Simulation summary

Within rev-vdW-DF2, the reaction Mo(PhEt)2* → Mo(cyclo[C(CHCH3)CHCHCHCHCH])(PhEt)* + H* on Mo(110) precovered with 4.6 H per nm² (1.75 nm² cell, PhEt: ethylbenzene) (remark: this method missed its lab check on clean surfaces' barriers) is found to have an Ea from the adsorbed reactant of 0.23 eV and a difference in gas-referenced transition-state energy between the covered and clean surfaces (covered − clean) of 0.10 eV.
Within rev-vdW-DF2, *SiHF2 → *SiHF + *F over Rh(111) (remark: this method missed its lab check) is found to have an Ea from the adsorbed reactant of 1.23 eV.
the reaction SiCl2OC(CH3)(CHC(CH3)(O))* → SiClOC(CH3)(CHC(CH3)(O))* + Cl* on Ru/Si-terminated CsCl-type RuSi(110) was studied in rev-vdW-DF2 (remark: this method missed its lab check; the saddle has no imaginary mode on a rigid slab), where its Ea from the adsorbed reactant equals 0.64 eV.
Within r²SCAN+rVV10//rev-vdW-DF2, CH2C(CH2)CO* → CH2CCH2* + CO* on Ru(0001) (remark: the same calculation in rev-vdW-DF2 missed its lab check) is found to have an Ea from the adsorbed reactant of 0.48 eV.
the transfer of CH3CH(CH3)O from adsorbed Al(CH3CH(CH3)O)Cl to the Al-terminated Al3Ti(110) surface leaving adsorbed AlCl was studied in rev-vdW-DF2 (remark: this method missed its lab check; the saddle has no imaginary mode on a rigid slab), where its Ea from the adsorbed reactant equals 0.72 eV.
the reaction acac* → CH3C(O)CC(CH3)O* + H* on Al/Ni-terminated NiAl(110) (acac: acetylacetonate) was studied in r²SCAN+rVV10//rev-vdW-DF2 (remark: the same calculation in rev-vdW-DF2 missed its lab check), where its Ea from the adsorbed reactant equals 0.53 eV.
Within r²SCAN+rVV10//rev-vdW-DF2, the reaction Al(acac)(CH3)2* → Al(CH3)2* + acac* on Al/Ir-terminated IrAl(110) (acac: acetylacetonate) (remark: the same calculation in rev-vdW-DF2 missed its lab check; a bond is so stretched that an adsorbate may be little more than its pieces; the saddle has no imaginary mode on a rigid slab; the barrier may be far too high, as the path may not begin at the reactant's lowest pose; DFT didn't follow the whole path) is found to have an Ea from the adsorbed reactant of 1.36 eV.
ScI3* dissociation to ScI2* + I* on the Al3Sc(111) surface exposing both Al and Sc was studied in rev-vdW-DF2 (remark: this method missed its lab check), where its Ea from the adsorbed reactant equals 0.69 eV and its TS energy vs. gas-phase reactant equals -2.90 eV.
the decomposition of *CCHCHCHC to *CHCHCHC and *C over γ-TiAl(110) with Al termination was studied in r²SCAN+rVV10//rev-vdW-DF2 (remark: the same calculation in rev-vdW-DF2 missed its lab check; the slab's lower magnetic state isn't used), where its Ea from the adsorbed reactant equals 1.72 eV.
the formation of adsorbed Cp and H from adsorbed cyclopentadiene on the Mo3Si(110) slab terminated by silicon was studied in rev-vdW-DF2 (remark: this method missed its lab check), where its Ea from the adsorbed reactant equals 0.79 eV and its TS energy vs. gas-phase reactant equals -0.53 eV.
Within r²SCAN+rVV10//rev-vdW-DF2, cleavage of CHCHCHCHCH* into CHCHCH* and C2H2* on MnP-type RhSi(011) terminated by Si (axis convention b < a < c) (remark: the same calculation in rev-vdW-DF2 missed its lab check) is found to have an Ea from the adsorbed reactant of 1.38 eV.
CH3CH(C)NC(CH3)O* → CH3C(O)N* + CH3CHC* on Co(0001) was studied in r²SCAN+rVV10//rev-vdW-DF2 (remark: the same calculation in rev-vdW-DF2 missed its lab check), where its Ea from the adsorbed reactant equals 0.70 eV.
Within rev-vdW-DF2, *CH3C(CH)N → *CH2C(CH)N + *H on CoSi2(111) (Si-terminated) (remark: this method missed its lab check) is found to have an Ea from the adsorbed reactant of 1.16 eV.
C2H6* dissociation to C2H5* + H* on the HfN(100) surface exposing both Hf and N was studied in r²SCAN+rVV10//rev-vdW-DF2 (remark: the same calculation in rev-vdW-DF2 missed its lab check; the program warned about an electronic state), where its Ea from the adsorbed reactant equals 1.24 eV and its TS energy vs. gas-phase reactant equals 0.85 eV.
SiF2CH3* → SiFCH3* + F* on C49 TiSi2(021) (Si-terminated, a < c < b setting) was studied in optB88-vdW//rev-vdW-DF2 (remark: the same calculation in rev-vdW-DF2 missed its lab check), where its Ea from the adsorbed reactant equals 0.83 eV.
Within optB88-vdW//rev-vdW-DF2, loss of one H atom from adsorbed AlHCl2 to the surface, forming AlCl2* and H*, on Al-terminated CuAl2(001) (θ phase) (remark: the same calculation in rev-vdW-DF2 missed its lab check) is found to have an Ea from the adsorbed reactant of 0.39 eV and a TS energy vs. gas-phase reactant of -1.37 eV.
loss of one Br atom from adsorbed SiBr3CH3 to the surface, forming SiBr2CH3* and Br*, on Si-terminated WSi2(112) in the tetragonal phase was studied in rev-vdW-DF2 (remark: this method missed its lab check), where its Ea from the adsorbed reactant equals 0.49 eV and its TS energy vs. gas-phase reactant equals -0.03 eV.
Within rev-vdW-DF2, SiFCH3(ads) → CH3(ads) + SiF(ads) on PtSi(011) with Si termination, axes b < a < c (remark: this method missed its lab check) is found to have an Ea from the adsorbed reactant of 1.07 eV.
NCCN* dissociation to 2 CN* on Ir(211) was studied in rev-vdW-DF2 (remark: this method missed its lab check), where its Ea from the adsorbed reactant equals 0.60 eV.
CH3C* dissociation to CH2C* + H* on the TiN(100) surface exposing both N and Ti was studied in RPBE//rev-vdW-DF2 (remark: the saddle has no imaginary mode on a rigid slab), where its Ea from the adsorbed reactant equals 1.07 eV.
Within RPBE//rev-vdW-DF2, the surface reaction CH2NH_ads → CH2_ads + NH_ads on tetragonal MoSi2(112), Si termination (remark: the surface itself rearranges) is found to have an Ea from the adsorbed reactant of 1.41 eV and a TS energy vs. gas-phase reactant of 0.30 eV.
the elementary step SiF2N(CH3)2* → N(CH3)2* + SiF2* on Ni-terminated δ-phase Ni2Si(100) (b < a < c setting) was studied in r²SCAN+rVV10//rev-vdW-DF2 (remark: the same calculation in rev-vdW-DF2 missed its lab check), where its Ea from the adsorbed reactant equals 1.39 eV.
Within rev-vdW-DF2, *SiClI3 → *SiI3 + *Cl on NbSi2(10-12) (Si-terminated) (remark: this method missed its lab check; the path may rise further; only an estimate, as no saddle converged) is found to have an Ea from the adsorbed reactant of 0.13 eV and a TS energy vs. gas-phase reactant of -0.72 eV.